{"compound": "cation-terminated In₀.₅Ga₀.₅As(001) capped with Al₂O₃", "system": "Al atom (bonded to 3 O at 1.70 to 1.80 Å and 1 In at 2.79 Å; 1.9 Å from the defect's centre; 2.6 Å into the amorphous Al2O3 from the interface) at an O vacancy (charge 0; 0.8 Å into the amorphous Al2O3 from the interface) in a stack", "method": "HSE", "remark": "one small model of the interface; the alloy is an ordered stand-in; atoms move off their sites", "ground-state IAO charge of Al [e]": 1.14}
{"compound": "amorphous HfO2 on amorphous Al2O3", "system": "Al atom (bonded to 5 O at 1.84 to 1.93 Å; 4.0 Å from the defect's centre; 5.0 Å into the amorphous Al2O3 from the other interface) at interstitial H (charge +1; 4.9 Å into the amorphous Al2O3 from the interface) in a stack", "method": "HSE", "remark": "one small model of the interface", "ground-state IAO charge of Al [e]": 1.33}
{"compound": "Al₂O₃ on (0001)-oriented GaN", "system": "Al atom (bonded to 5 O at 1.82 to 2.05 Å; 2.2 Å from the defect's centre; 2.1 Å into the amorphous Al2O3 from the interface at the Ga face (0001) of GaN) at an O vacancy (charge 0; 1.1 Å into the amorphous Al2O3 from the interface at the Ga face (0001) of GaN) in a stack", "method": "HSE", "remark": "one small model of the interface; the glass has partly ordered", "ground-state IAO charge of Al [e]": 1.26}